DFT results

r2SCAN+rVV10 run on C8H13F2N3O3S (P21, No. 4) finished: mean Bader basin volume (C) = 7.4 Å³, mean Bader basin volume (H) = 4.1 Å³, mean Bader basin volume (O) = 15.2 Å³, mean Bader basin volume (N) = 13.0 Å³, mean Bader basin volume (S) = 26.3 Å³, mean Bader basin volume (F) = 17.1 Å³